First-principles data

V3PN in Cmcm by r2SCAN meta-GGA => density of states at the Fermi level 0.63 per eV per atom